First-principles data

With optPBE-vdW, we obtain for Sb₄Se₃ (space group No. 166) (uniaxial strain ∥ [11̄00]: +2%, transverse dimensions constant) (remark: without LO-TO splitting) a top zone-centre optical mode of 183 1/cm. With r2SCAN+D3(BJ), we obtain for CsH₂N (space group No. 8) (remark: without LO-TO splitting) a top zone-centre optical mode of 3433 1/cm. With r²SCAN, we obtain for MgCd₃S₄ (space group No. 25) (remark: without LO-TO splitting) a top zone-centre optical mode of 341 1/cm. Calculations on SiTe₂ (silicon ditelluride) (space group No. 72) (under biaxial strain of -1.5% in the (001) plane) with vdW-DF3-opt1 (remark: without LO-TO splitting) yield a top zone-centre optical mode of 391 1/cm.